Computed values

We ran r2SCAN meta-GGA on an O atom (bonded to 2 Ga and 1 Zn at 1.84 to 1.94 Å) (the 3rd highest in coupling of 3 such) in amorphous Ga-Zn oxide (Ga:Zn = 2:1) (defect-free, quenched sample 5) (remark: such values missed their lab check; a learned potential made the glass) and found that its ¹⁷O quadrupole coupling constant (C_Q) is 3.94 MHz and its EFG asymmetry parameter η is 0.54.
When an O atom (bonded to 1 In, 1 Ga and 2 Zn; 2.59 Å from the defect) at an O vacancy with one H 2.4 Å away (charge -1; as H on metal; the missing O was bonded to 1 In, 1 Ga and 2 Zn; the metals nearest to the vacant site are Zn at 1.5 Å, Zn at 1.6 Å, In at 2.0 Å, Ga at 3.0 Å and Ga at 3.6 Å) in amorphous InGaZnO_x (In/Ga/Zn molar ratio 1/1/2) is calculated with HSE06 on r2SCAN geometries (remark: such values missed their lab check; a learned potential made the glass; it may ionize in a larger cell; metals trap two of the electrons, and in HSE06 such forms are almost never as stable as charge +1; includes a lasting rearrangement of the glass), the ¹⁷O quadrupole coupling constant (C_Q) is 2.61 MHz.
We ran r2SCAN meta-GGA on an O atom (bonded to 2 In and 2 Ga; to 1 In and 2 Ga without the defect; 2.55 Å from the defect) at an O vacancy holding two H (charge 0; as two H on metals; the missing O was bonded to 2 In and 2 Ga; nearest metals Ga at 2.0 Å, Ga at 2.0 Å, In at 2.6 Å, In at 2.6 Å and Ga at 3.5 Å) in amorphous indium gallium oxide with an atomic In:Ga ratio of 2:1 (remark: such values missed their lab check; a learned potential made the glass) and found that its ¹⁷O quadrupole coupling constant (C_Q) is 2.18 MHz and its EFG asymmetry parameter η is 0.85.
We ran r2SCAN meta-GGA on an O atom (bonded to 4 Zn; 3.04 Å from the defect) at interstitial H (charge -1; as a hydroxyl; nearest metals Zn at 2.3 Å, Zn at 2.3 Å, Zn at 2.5 Å, Zn at 2.6 Å and Zn at 2.8 Å) in amorphous InGaZnO_x (In/Ga/Zn molar ratio 2/1/3) (remark: such values missed their lab check; a learned potential made the glass; metals trap two of the electrons, and in HSE06 such forms are almost never as stable as charge +1; includes a lasting rearrangement of the glass) and found that its ¹⁷O quadrupole coupling constant (C_Q) is 2.93 MHz and its EFG asymmetry parameter η is 0.34.
When an O atom (bonded to 1 Ga and 3 Zn; 2.67 Å from the defect) at an O vacancy (charge 0; the missing O was bonded to 4 Zn; nearest metals Zn at 1.6 Å, Zn at 1.8 Å, Zn at 1.8 Å, Zn at 2.9 Å and Zn at 3.1 Å) in amorphous In-Ga-Zn oxide (In:Ga:Zn = 1:3:6) is calculated with HSE06 on r2SCAN geometries (remark: such values missed their lab check; a learned potential made the glass), the ¹⁷O quadrupole coupling constant (C_Q) is -3.08 MHz.
We ran LAK on r2SCAN geometries on an O atom (neighbours Zn at 1.95 Å (which has 3 O), In at 2.08 Å (5 O), In at 2.11 Å (6 O), In at 2.34 Å (6 O); 2.98 Å from the defect) at interstitial H (charge -1; as H on metal; nearest metals Zn at 1.7 Å, In at 2.2 Å, In at 2.4 Å, Zn at 3.1 Å and In at 3.1 Å) in amorphous indium zinc oxide with an atomic In:Zn ratio of 5:1 (remark: such values missed their lab check; a learned potential made the glass; usually not the lowest form at this charge; includes a lasting rearrangement of the glass) and found that its ¹⁷O quadrupole coupling constant (C_Q) is 1.57 MHz and its EFG asymmetry parameter η is 0.88.
We ran HSE06 on r2SCAN geometries on an O atom (bonded to 3 In and 1 Zn; to 4 In without the defect; 2.86 Å from the defect) at interstitial H (charge +1; as a hydroxyl; nearest metals Zn at 2.3 Å, In at 2.7 Å, Zn at 2.8 Å, In at 2.9 Å and Zn at 3.0 Å) in amorphous In-Zn oxide (In:Zn = 1:2) (remark: such values missed their lab check; a learned potential made the glass; includes a lasting rearrangement of the glass) and found that its ¹⁷O quadrupole coupling constant (C_Q) is 2.97 MHz.
We ran HSE06 on r2SCAN geometries on an O atom (bonded to 2 In and 2 Ga; 3.45 Å from the defect) at interstitial H (charge -1; as H on metal; nearest metals In at 1.8 Å, Ga at 2.9 Å, Ga at 3.0 Å, Ga at 3.2 Å and Ga at 3.3 Å) in amorphous indium gallium oxide with an atomic In:Ga ratio of 1:1 (remark: such values missed their lab check; a learned potential made the glass; usually not the lowest form at this charge) and found that its ¹⁷O quadrupole coupling constant (C_Q) is -3.70 MHz.
We ran HSE06 on r2SCAN geometries on an O atom (bonded to 1 In, 1 Ga and 1 Zn; to 1 In, 1 Ga and 2 Zn without the defect; 3.72 Å from the defect) at an O vacancy (charge +2; the missing O was bonded to 1 In, 1 Ga and 1 Zn; nearest metals In at 2.1 Å, Ga at 2.4 Å, Zn at 2.7 Å, Ga at 3.6 Å and Ga at 3.7 Å) in InGaZnO₄ quenched into the amorphous state at 3 K ps⁻¹ (remark: such values missed their lab check; a learned potential made the glass; includes a lasting rearrangement of the glass) and found that its ¹⁷O quadrupole coupling constant (C_Q) is 4.45 MHz.
When an O atom (bonded to 3 Ga at 1.84 to 1.95 Å) in amorphous InGaZnO_x (In/Ga/Zn molar ratio 2/3/1) (defect-free, melt-quenched sample 5) is calculated with HSE06 on r2SCAN geometries (remark: such values missed their lab check; a learned potential made the glass), the ¹⁷O quadrupole coupling constant (C_Q) is 4.91 MHz.
We ran r2SCAN meta-GGA on an O atom (bonded to 1 Ga and 2 Zn; 3.31 Å from the defect) at interstitial H (charge +1; as a hydroxyl; nearest metals Ga at 2.3 Å, Zn at 2.4 Å, Zn at 2.4 Å, Ga at 2.7 Å and Zn at 2.7 Å) in amorphous InGaZnO_x (In/Ga/Zn molar ratio 1/3/2) (remark: such values missed their lab check; a learned potential made the glass) and found that its ¹⁷O quadrupole coupling constant (C_Q) is 4.09 MHz and its EFG asymmetry parameter η is 0.63.
We ran r2SCAN meta-GGA on an O atom (bonded to 4 In; 2.72 Å from the defect) at interstitial H (charge -1; as H on metal; nearest metals Ga at 1.8 Å, In at 1.9 Å, Zn at 3.0 Å, In at 3.4 Å and In at 3.4 Å) in amorphous In-Ga-Zn oxide (In:Ga:Zn = 3:1:1) (remark: such values missed their lab check; a learned potential made the glass; usually not the lowest form at this charge) and found that its ¹⁷O quadrupole coupling constant (C_Q) is 2.41 MHz and its EFG asymmetry parameter η is 0.20.
We ran r2SCAN meta-GGA on an O atom (neighbours Ga at 1.85 Å (which has 4 O), Ga at 1.89 Å (5 O), Ga at 1.94 Å (5 O); 2.37 Å from the defect) at an O vacancy with one H 4.3 Å away (charge +1; as H on metal; the missing O was bonded to 1 In and 2 Ga; the metals nearest to the vacant site are Ga at 1.9 Å, In at 2.0 Å, Ga at 2.3 Å, In at 2.9 Å and Ga at 3.5 Å) in amorphous indium gallium oxide with an atomic In:Ga ratio of 1:2 (remark: such values missed their lab check; a learned potential made the glass) and found that its ¹⁷O quadrupole coupling constant (C_Q) is 5.61 MHz and its EFG asymmetry parameter η is 0.37.
When an O atom (bonded to 3 In; 3.09 Å from the defect) at interstitial H (charge -1; as a hydroxyl; nearest metals In at 2.6 Å, In at 2.6 Å, In at 2.7 Å, In at 2.8 Å and In at 3.1 Å) in amorphous InGaZnO_x (In/Ga/Zn molar ratio 10/1/1) is calculated with HSE06 on r2SCAN geometries (remark: such values missed their lab check; a learned potential made the glass; it may ionize in a larger cell; metals trap two of the electrons, and in HSE06 such forms are almost never as stable as charge +1), the ¹⁷O quadrupole coupling constant (C_Q) is 5.10 MHz.
We ran r2SCAN meta-GGA on an O atom (neighbours Ga at 1.87 Å (which has 4 O), Ga at 1.88 Å (4 O), Ga at 1.91 Å (4 O); 2.2 Å from the defect) at an O vacancy holding one H (charge +1; as H on metal; the missing O was bonded to 3 Ga; nearest metals Ga at 2.0 Å, Ga at 2.0 Å, Ga at 2.2 Å, Ga at 3.1 Å and Ga at 3.3 Å) in Ga₂O₃ with an amorphous structure (remark: such values missed their lab check; a learned potential made the glass) and found that its ¹⁷O quadrupole coupling constant (C_Q) is 7.09 MHz and its EFG asymmetry parameter η is 0.24.
When an O atom (bonded to 1 In, 1 Ga and 1 Zn; 2.73 Å from the defect) at an O vacancy holding one H (charge +1; as H on metal; the missing O was bonded to 2 Ga and 1 Zn; nearest metals Ga at 1.7 Å, Zn at 2.2 Å, Ga at 2.9 Å, Ga at 3.0 Å and Zn at 3.3 Å) in amorphous InGaZnO_x (In/Ga/Zn molar ratio 1/2/1) is calculated with HSE06 on r2SCAN geometries (remark: such values missed their lab check; a learned potential made the glass; includes a lasting rearrangement of the glass), the ¹⁷O quadrupole coupling constant (C_Q) is 5.94 MHz.
When an O atom (bonded to 3 In and 1 Zn; 3.63 Å from the defect) at an O vacancy (charge +2; the missing O was bonded to 3 In; nearest metals In at 2.0 Å, In at 2.3 Å, In at 2.4 Å, Ga at 3.1 Å and Ga at 3.4 Å) in amorphous InGaZnO_x (In/Ga/Zn molar ratio 3/2/1) is calculated with r2SCAN meta-GGA (remark: such values missed their lab check; a learned potential made the glass), the ¹⁷O quadrupole coupling constant (C_Q) is -3.40 MHz and the EFG asymmetry parameter η is 0.66.
We ran r2SCAN meta-GGA on an O atom (bonded to 2 In and 2 Zn; 3.67 Å from the defect) at interstitial H (charge -1; as a hydroxyl; nearest metals Zn at 2.3 Å, Zn at 2.4 Å, Zn at 2.5 Å, In at 2.9 Å and Zn at 2.9 Å) in amorphous In-Ga-Zn oxide (In:Ga:Zn = 5:1:6) (remark: such values missed their lab check; a learned potential made the glass; it may ionize in a larger cell; metals trap two of the electrons, and in HSE06 such forms are almost never as stable as charge +1; includes a lasting rearrangement of the glass) and found that its ¹⁷O quadrupole coupling constant (C_Q) is -1.67 MHz and its EFG asymmetry parameter η is 0.59.
We ran r2SCAN meta-GGA on an O atom (neighbours Zn at 1.91 Å (which has 4 O), Zn at 1.96 Å (3 O), Zn at 2.03 Å (4 O), In at 2.16 Å (5 O); 2.51 Å from the defect) at an O vacancy (charge 0; the missing O was bonded to 1 In and 3 Zn; nearest metals Zn at 1.7 Å, Zn at 1.7 Å, Zn at 1.7 Å, In at 2.5 Å and In at 3.4 Å) in amorphous indium zinc oxide with an atomic In:Zn ratio of 1:5 (remark: such values missed their lab check; a learned potential made the glass) and found that its ¹⁷O quadrupole coupling constant (C_Q) is 2.01 MHz and its EFG asymmetry parameter η is 0.89.
When an O atom (bonded to 2 Ga and 1 Zn; 2.94 Å from the defect) at an O vacancy holding one H (charge -1; as H on metal; the missing O was bonded to 1 In, 2 Ga and 1 Zn; nearest metals Zn at 2.1 Å, In at 2.2 Å, Ga at 2.2 Å, Ga at 2.8 Å and Zn at 3.1 Å) in amorphous In-Ga-Zn oxide (In:Ga:Zn = 1:4:1) is calculated with r2SCAN meta-GGA (remark: such values missed their lab check; a learned potential made the glass; it may ionize in a larger cell; metals trap two of the electrons, and in HSE06 such forms are almost never as stable as charge +1), the ¹⁷O quadrupole coupling constant (C_Q) is 4.83 MHz and the EFG asymmetry parameter η is 0.47.
We ran HSE06 on r2SCAN geometries on an O atom (bonded to 4 Zn; 2.97 Å from the defect) at an O vacancy (charge +2; the missing O was bonded to 1 Ga and 2 Zn; nearest metals Ga at 1.8 Å, Zn at 2.1 Å, Zn at 2.5 Å, Zn at 3.2 Å and Zn at 3.6 Å) in amorphous Ga-Zn oxide (Ga:Zn = 1:5) (remark: such values missed their lab check; a learned potential made the glass) and found that its ¹⁷O quadrupole coupling constant (C_Q) is 3.79 MHz.
We ran LAK on r2SCAN geometries on an O atom (of a hydroxyl; neighbours Zn at 2.11 Å (which has 4 O), In at 2.35 Å (6 O), In at 2.44 Å (6 O); H at 0.972 Å; 0.97 Å from the defect) at interstitial H (charge +1; as a hydroxyl; nearest metals Zn at 2.4 Å, In at 2.8 Å, In at 2.8 Å, In at 2.9 Å and In at 3.2 Å) in amorphous indium zinc oxide with an atomic In:Zn ratio of 2:1 (remark: such values missed their lab check; a learned potential made the glass) and found that its ¹⁷O quadrupole coupling constant (C_Q) is -6.58 MHz and its EFG asymmetry parameter η is 0.18.
We ran r2SCAN meta-GGA on an O atom (bonded to 1 Ga and 2 Zn at 1.82 to 2.00 Å) in amorphous InGaZnO_x (In/Ga/Zn molar ratio 2/1/2) (defect-free, melt-quenched sample 5) (remark: such values missed their lab check; a learned potential made the glass) and found that its ¹⁷O quadrupole coupling constant (C_Q) is -2.14 MHz and its EFG asymmetry parameter η is 0.81.
When an O atom (bonded to 3 Ga; to 3 Ga and 1 Zn without the defect; 3.48 Å from the defect) at interstitial H (charge -1; as a hydroxyl; nearest metals Zn at 2.2 Å, Ga at 2.6 Å, Ga at 2.7 Å, Ga at 2.8 Å and Ga at 2.9 Å) in amorphous Ga-Zn oxide (Ga:Zn = 5:1) is calculated with r2SCAN meta-GGA (remark: such values missed their lab check; a learned potential made the glass; metals trap two of the electrons; includes a lasting rearrangement of the glass), the ¹⁷O quadrupole coupling constant (C_Q) is 4.30 MHz and the EFG asymmetry parameter η is 0.78.
When an O atom (bonded to 2 In and 1 Ga at 1.90 to 2.18 Å) (the lower in coupling of 2 such) in amorphous indium gallium oxide with an atomic In:Ga ratio of 3:1 (defect-free, melt-quenched sample 8) is calculated with HSE06 on r2SCAN geometries (remark: such values missed their lab check; a learned potential made the glass; the sign means little, as η is near 1), the ¹⁷O quadrupole coupling constant (C_Q) is 3.15 MHz.
We ran r2SCAN meta-GGA on an O atom (bonded to 1 In and 2 Ga; 3.02 Å from the defect) at an O vacancy holding one H (charge +1; as H on metal; the missing O was bonded to 1 In and 2 Ga; nearest metals Ga at 1.6 Å, In at 2.3 Å, Ga at 2.7 Å, Ga at 2.9 Å and Ga at 3.2 Å) in amorphous indium gallium oxide with an atomic In:Ga ratio of 1:5 (remark: such values missed their lab check; a learned potential made the glass; includes a lasting rearrangement of the glass) and found that its ¹⁷O quadrupole coupling constant (C_Q) is 5.04 MHz and its EFG asymmetry parameter η is 0.72.
When an O atom (bonded to 3 In at 2.04 to 2.12 Å) in amorphous In2O3 (defect-free, quenched sample 7) is calculated with r2SCAN meta-GGA (remark: such values missed their lab check; a learned potential made the glass), the ¹⁷O quadrupole coupling constant (C_Q) is 5.55 MHz and the EFG asymmetry parameter η is 0.10.
We ran HSE06 on r2SCAN geometries on an O atom (bonded to 3 In and 1 Zn; 2.86 Å from the defect) at interstitial H (charge +1; as a hydroxyl; nearest metals Zn at 2.5 Å, In at 2.6 Å, In at 2.6 Å, In at 2.7 Å and In at 3.1 Å) in amorphous indium zinc oxide with an atomic In:Zn ratio of 1:1 (remark: such values missed their lab check; a learned potential made the glass; includes a lasting rearrangement of the glass) and found that its ¹⁷O quadrupole coupling constant (C_Q) is -3.14 MHz.
When an O atom (bonded to 2 Ga and 1 Zn; 3.89 Å from the defect) at interstitial H (charge -1; as a hydroxyl; nearest metals Zn at 2.4 Å, Ga at 2.6 Å, Zn at 2.6 Å, Ga at 2.6 Å and Zn at 3.0 Å) in amorphous Ga-Zn oxide (Ga:Zn = 1:2) is calculated with LAK on r2SCAN geometries (remark: such values missed their lab check; a learned potential made the glass; metals trap two of the electrons, and in HSE06 such forms are almost never as stable as charge +1), the ¹⁷O quadrupole coupling constant (C_Q) is 4.58 MHz.
When an O atom (bonded to 3 In and 2 Zn; 3.95 Å from the defect) at an O vacancy holding two H (charge 0; as two H on metals; the missing O was bonded to 1 In and 2 Zn; nearest metals Zn at 2.0 Å, In at 2.0 Å, Zn at 2.3 Å, In at 3.2 Å and Ga at 3.5 Å) in amorphous InGaZnO_x (In/Ga/Zn molar ratio 3/1/2) is calculated with r2SCAN meta-GGA (remark: such values missed their lab check; a learned potential made the glass; the sign means little, as η is near 1), the ¹⁷O quadrupole coupling constant (C_Q) is 2.44 MHz and the EFG asymmetry parameter η is 1.
We ran r2SCAN meta-GGA on an O atom (bonded to 2 Ga and 2 Zn at 1.90 to 2.27 Å) in amorphous gallium zinc oxide with an atomic Ga:Zn ratio of 1:1 (defect-free, melt-quenched sample 7) (remark: such values missed their lab check; a learned potential made the glass) and found that its ¹⁷O quadrupole coupling constant (C_Q) is -3.34 MHz and its EFG asymmetry parameter η is 0.52.